MgCaZnO3 (P3m1), neutral V_Zn defect, 24-atom supercell, referenced to the pure elements by PBEsol => E_form 5.57 eV
WSSe (Cm), sheet, 2L by rev-vdW-DF2 => directionally averaged hole effective mass (harmonic mean) 1.214 m0
SnPtSSe3 (Pm), sheet, 4L by PBE+D3(BJ) => calculated direct band gap 0.643 eV
ordered Cs0.5K0.5Br (R-3m) by PET-MAD-S 1.6+D3(BJ) (machine-learned potential) => atomic volume 40.8 Å³ per atom
SrSnS3 (Pnma), (010) surface, 7.7 Å thick film by PBEsol => IP 5.49 eV
ordered Hf0.5Zr0.5N (P-6m2), (11-20) surface, 7.9 Å thick film by PET-OMAD-S (machine-learned potential) => γ_surf 2.53 J/m^2
ordered W0.5Mo0.5O3 (Amm2), sheet, 1L by r2SCAN => calculated direct band gap 1.129 eV
CoNiCu (I4mm), (110) surface, 8.7 Å thick film by r2SCAN => electronic density of states near the Fermi level (within about 0.2 eV) 0.795 states/eV per atom, spin polarization ratio near the Fermi energy -66.94 %, largest atomic spin magnetic moment 2.067 μB